r²SCAN gives a (101̄0) slab of Sr₅Mg (P6̄2m) (d_slab = 6.1 Å) (remark: doubtful) an electronic DOS in a window of about ±0.2 eV centered on the Fermi energy of 1.332 states/eV per atom.

WC gives a W dopant on a Ti site in Ti₃AuH₃ (Pm3̄n) (1 out of 12) an electronic DOS in a window of about ±0.4 eV centered on the Fermi energy of 0.593 states/eV per atom.